| formula | symmetry | system | method | remark | film resistivity ρ at t = 5 nm, T = 295 K [μΩ cm] | film resistivity ρ at t = 10 nm, T = 295 K [μΩ cm] | film resistivity ρ at t = 20 nm, T = 295 K [μΩ cm] |
|---|---|---|---|---|---|---|---|
| Lu-Cu compound LuCu2 | Imma | monocrystalline with (010) top facet, current flow in the plane of that facet and normal to [100], zero surface specularity | r2SCAN + a Boltzmann size-effect model | not checked against measurements; its bulk resistivity comes from a calculation that missed its lab check | 41.0 | 34.0 | 30.2 |
| MoCo2B4 | Immm | (011) top surface, current in that plane and perpendicular to [100], single crystal with fully diffuse surfaces | r2SCAN + a Boltzmann size-effect model | not checked against measurements; its bulk resistivity comes from a calculation that missed its lab check | 37.2 | 26.7 | 20.9 |